TaGa in Cmmm by r2SCAN meta-GGA -> volume 16.4 Å³ per atom
GaPO₄(0001) with a Si(111) overlayer by r²SCAN+rVV10 -> work of separation 1.94 J/m², shortest distance across 1.70 Å, interface dipole 0.950 eV
P63/mmc MoS2(0001) on Pbcn CaB2O4(001) by r²SCAN+rVV10 -> work of separation 0.287 J/m², shortest distance across 2.97 Å, interface dipole -0.102 eV
Pnnm OsP2(101) on Cmcm Sr3Sn2O7(100) by r²SCAN+rVV10 with HSE06 band edges -> valence offset (film less substrate) 3.75 eV, conduction offset (film less substrate) 1.00 eV
TiC(100)/SrCN₂(011̄2) by r²SCAN+rVV10 with HSE06 band edges (remark: this method failed a lab check: a barrier's change between two metals on one substrate) -> electron barrier 2.71 eV, hole barrier 1.70 eV
hexagonal BN(0001)/Ba₄As₂O(001) stack by r²SCAN+rVV10 with HSE06 band edges -> valence offset (film less substrate) -3.46 eV, conduction offset (film less substrate) 0.927 eV
TiTc(111)/Ba₄As₂O(001) by r²SCAN+rVV10 with HSE06 band edges (remark: this method failed a lab check: a barrier's change between two metals on one substrate) -> electron barrier 0.0899 eV, hole barrier 1.04 eV
In0.0625Al0.75Ga0.1875N/In0.0625Al0.9375N on AlN(0001) by HSE06 + spin-orbit coupling -> electron barrier from the first layer into the second 0.287 eV, calculated first layer's gap 4.45 eV, calculated second layer's gap 4.97 eV
CaF₂(111) with a SnSe₂(0001) overlayer by r²SCAN+rVV10 -> work of separation 0.306 J/m², shortest distance across 3.39 Å, interface dipole -0.218 eV
monolayer SnO on VSe2 by r²SCAN+rVV10 with HSE06 band edges (remark: this method failed a lab check: a barrier's change between two contacts, against spectra) -> electron barrier 2.72 eV, hole barrier 1.27 eV
Pm-3m TiRe(100) on Fm-3m TaN(100) by r²SCAN+rVV10 -> work of separation 6.80 J/m², shortest distance across 2.14 Å, contact potential 1.18 eV
BiOI(001) with a KH(100) overlayer by r²SCAN+rVV10 -> work of separation 0.187 J/m², shortest distance across 3.86 Å, interface dipole -0.517 eV
InₓAl₁₋ₓN (x = 0.125)/AlₓGa₁₋ₓN (x = 0.5625) heterojunction on GaN(0001) by HSE06 + spin-orbit coupling (remark: this method failed a lab check: barrier for holes) -> hole barrier from the first layer into the second -0.127 eV
TeO₂(110) with a Cr₂AlC(0001) overlayer, lattice match 2 by r²SCAN+rVV10 (remark: this method failed a lab check: work of separation) -> work of separation 3.17 J/m²
Ta4FeGa in P4/mcc by r2SCAN meta-GGA -> largest atomic moment 1.68 μB, magnetisation 0.00 T, size of the spin polarisation at Fermi level 0.00 %, lead of parallel spins over the best other order -32 meV per magnetic atom
NbRh₃(100)/BaTe(100) by r²SCAN+rVV10 with HSE06 band edges (remark: this method failed a lab check: a barrier's change between two metals on one substrate) -> electron barrier 0.512 eV, hole barrier 1.53 eV